With LDA, we obtain for MoRu2Si (space group P4/mmm) (remark: without LO-TO splitting) a highest-frequency Γ mode without LO–TO splitting of 361 cm⁻¹.
Calculations on Na2RhO2F (space group P-3m1) with optB88-vdW (remark: without LO-TO splitting) yield a highest-frequency Γ mode without LO–TO splitting of 508 cm⁻¹.
Calculations on CaNiF6 (space group R-3) with r²SCAN (remark: without LO-TO splitting) yield a highest-frequency Γ mode without LO–TO splitting of 643 cm⁻¹.
Calculations on WMo₂Al (space group Ama2) with PBEsol (remark: without LO-TO splitting) yield a highest-frequency Γ mode without LO–TO splitting of 357 cm⁻¹.
With PBEsol+D3(BJ), we obtain for Ca2MgO3 (space group P-3m1) (remark: without LO-TO splitting) a highest-frequency Γ mode without LO–TO splitting of 576 cm⁻¹.
With SevenNet-0 (machine-learned potential), we obtain for HfNiBi (space group F-43m) (+3% biaxial strain in the (110) plane) (remark: without LO-TO splitting) a highest-frequency Γ mode without LO–TO splitting of 171 cm⁻¹.
With PBEsol, we obtain for Mg₂SnPbS₂Se₂ (space group Cm) (remark: without LO-TO splitting) a highest-frequency Γ mode without LO–TO splitting of 273 cm⁻¹.
With PBEsol, we obtain for FeSc₃N (space group Pm3̄m) (remark: without LO-TO splitting) a highest-frequency Γ mode without LO–TO splitting of 476 cm⁻¹.
With PET-OMAD-S (machine-learned potential), we obtain for ordered Ga₀.₅Al₀.₅P (space group R3m) (+0.75% equibiaxial strain in (0001)) (remark: without LO-TO splitting) a highest-frequency Γ mode without LO–TO splitting of 425 cm⁻¹.
With LDA, we obtain for Rb2PoCl6 (space group Fm-3m) (remark: without LO-TO splitting) a highest-frequency Γ mode without LO–TO splitting of 304 cm⁻¹.
With rVV10, we obtain for Sn₂PtSe₆ (space group P3̄1m) (-0.75% equibiaxial strain in (0001)) (remark: without LO-TO splitting) a highest-frequency Γ mode without LO–TO splitting of 215 cm⁻¹.
Calculations on MgScPtAu (space group F4̄3m) with HSE06 (remark: without LO-TO splitting) yield a highest-frequency Γ mode without LO–TO splitting of 268 cm⁻¹.
With SevenNet-l3i5 (machine-learned potential), we obtain for LaAgO3 (space group Ama2) (on the lattice of LaCuO3) (remark: without LO-TO splitting) a highest-frequency Γ mode without LO–TO splitting of 619 cm⁻¹.
Calculations on CaAlF6 (space group Fm-3m) with HSE06 (remark: without LO-TO splitting) yield a highest-frequency Γ mode without LO–TO splitting of 586 cm⁻¹.
Calculations on TiTa2Mo (space group Fm-3m) with BEEF-vdW (remark: without LO-TO splitting) yield a highest-frequency Γ mode without LO–TO splitting of 228 cm⁻¹.
Calculations on PbSi₅C₆ (space group Pmm2) with PET-OMAD-S (machine-learned potential) (remark: without LO-TO splitting) yield a highest-frequency Γ mode without LO–TO splitting of 870 cm⁻¹.